Computed values

1. Zn2TeSe (I-42d): r²SCAN+rVV10 energy of formation -0.67 eV/atom
2. Sb2Te3 (P2_1/c, #14): r²SCAN+rVV10 energy of formation -0.09 eV/atom; vs expt.: Sb2Te3 (rhombohedral, R-3m): formation enthalpy = -56.5 kJ/mol (298 K)
3. GeO4Ti (Cmcm, #63): DFT-HSE06 energy of formation -2.32 eV/atom
4. C3ScTa2 (C2/m, #12): DFT-r2SCAN energy of formation -0.83 eV/atom
5. OSb3Y4 (I-42d, #122): DFT-r2SCAN energy of formation -1.71 eV/atom
6. CSi (Pnnm, #58): DFT-r2SCAN energy of formation -0.25 eV/atom; vs expt.: CSi (β, cubic, F-43m): formation enthalpy = -65.3 kJ/mol (298 K)
7. AlMnTi (P3m1, #156): DFT-r2SCAN energy of formation -0.32 eV/atom
8. Ba23In16SnP32 (P2), no spin: HSEsol energy of formation -0.91 eV/atom